The point defect Sb_Si (site 1 of 3) in TiCo6Si6 (space group P-31m) (1 in 18) was studied in DFT (PBEsol), where its unit-cell parameter a equals 4.835 Å, its lattice parameter c equals 7.471 Å, its doped-site bond distance d_avg, averaged over the 6 nearest neighbours equals 2.435 Å and its relative change in mean atomic volume equals 2.125 %.